{"compound": "ordered Ba₀.₂₅Sr₀.₇₅InP", "space_group": "#107", "method": "optB88-vdW", "calculated band gap Eg [eV]": 0.00}
{"compound": "ordered Ba₀.₅Sr₀.₅Mg₂", "space_group": "#216", "system": "neutral barium interstitial, 24-atom cell, from the pure elements", "method": "vdW-DF-cx", "remark": "doubtful: it includes the strain energy of another functional's geometry", "formation energy E_f [eV]": 2.14}
{"compound": "Ni₃Co₂As₂", "space_group": "#72", "system": "(110) face, 10.0 Å film", "method": "HSE06", "remark": "doubtful: it includes the strain energy of another functional's geometry", "γ_surf [J/m²]": 1.55}
{"compound": "rock-salt gallium(II) telluride", "space_group": "#225", "system": "antimony replacing gallium, 1 in 16", "method": "PBEsol", "remark": "doubtful", "substitutional energy [eV]": 0.45}